Formula & Symmetry & Case & Method & Remark & Energy of formation [eV per atom] & experiment \\
\hline
As2In3Sb & I-4m2 & - & PBE & - & -0.18 & - \\
GeMgP4Si2 & I-4 & - & MACE-MPA-0 (machine-learned potential) & - & -0.17 & - \\
GeHfMg2O6 & R3 & - & MACE-MPA-0 (machine-learned potential) & - & -2.76 & - \\
bixbyite gadolinium sesquioxide & - & - & PBEsol & - & -3.54 & formation enthalpy -1819.6 kJ/mol (298.15 K) \\
MoN2V & Pmm2 & - & SevenNet-l3i5 (machine-learned potential) & - & -0.74 & - \\
Ni6PdPt & Pmm2 & - & PET-OMat-S (machine-learned potential) & - & 0.00 & - \\
ordered AgAl0.5In0.5Te2 & I-4 & - & AM05 & doubtful: it includes the strain energy of another functional's geometry & -0.21 & - \\
hexagonal boron nitride & - & - & SevenNet-0 (machine-learned potential) & doubtful: it includes the strain energy of another functional's geometry & -1.33 & formation enthalpy -60.2 kcal/mol, or -1.31 eV/atom (hexagonal, 298 K, fluorine combustion calorimetry) \\
Nb4P2O & P-6m2 & - & WC & - & -0.98 & - \\
C2TiV & P-6m2 & - & MS2 & - & -0.52 & - \\
AuMgP & Pnma & - & r²SCAN & doubtful: it includes the strain energy of another functional's geometry & -0.35 & - \\
ordered Ge0.2Sn0.8C & R3m & - & MACE-MPA-0 (machine-learned potential) & doubtful: it includes the strain energy of another functional's geometry & 0.94 & - \\
FeCoCuPb & F-43m & - & PBE & - & 0.41 & - \\
Ta3Nb5N8 & P3m1 & - & r²SCAN & - & -1.37 & - \\
mercury(II) telluride-II & - & - & SevenNet-l3i5 (machine-learned potential) & - & -0.04 & HgTe (F-43m): formation enthalpy -33.9 kJ/mol (298 K) \\
S6SnTa3 & P63/mcm & - & PBE & - & -1.02 & - \\
ordered Ti3Ga0.5Al0.5C & P4/mmm & - & PBE & doubtful: it includes the strain energy of another functional's geometry & -0.64 & - \\
In2IrLi & Fm-3m & - & PBEsol & - & -0.34 & - \\
Mo3SnSe8 & - & sheet & PBE+D3(BJ) & - & -0.31 & - \\
FeMnPd5Pt & Pmmm & - & PBE & - & -0.21 & - \\
ordered NbW0.5Mo0.5S4 & Pmm2 & - & r2SCAN+D3(BJ) & - & -1.15 & - \\
rocksalt copper monoxide & - & - & PBEsol & doubtful & -0.51 & CuO (monoclinic, C2/c): formation enthalpy -157.3 kJ/mol \\
RbInTe2 & I4/mcm & - & PBE & - & -0.71 & - \\
C6PbSi5 & P3m1 & - & PET-OMAD-S+D3(BJ) (machine-learned potential) & - & 0.13 & - \\
FeLi2Te2 & P-4m2 & - & rSCAN & not the ground state; doubtful: it includes the strain energy of another functional's geometry & -0.64 & - \\
Al2Se3 (dialuminum triselenide) & P61 & - & PBEsol & - & -0.81 & Al2Se3 (phase not stated): formation enthalpy -129 kcal/mol (298 K) \\
BiS3Sb & R3m & - & r2SCAN+rVV10 & - & -0.38 & - \\
Ni4B3 & C2/c & - & LDA & - & -0.35 & Ni4B3 (orthorhombic, Pnma): formation enthalpy -179.1 kJ/mol (298 K) \\
CoNi3Si8 & P4/mmm & - & PBE & - & -0.39 & - \\
Ge3Pd6Si3Zr & P-6m2 & - & PW91 & doubtful: it includes the strain energy of another functional's geometry & -0.33 & - \\
CGeOSr & P3m1 & - & PBE & - & 0.11 & - \\
CuAuTe2 & R-3m & - & PET-OMat-S (machine-learned potential) & - & 0.00 & - \\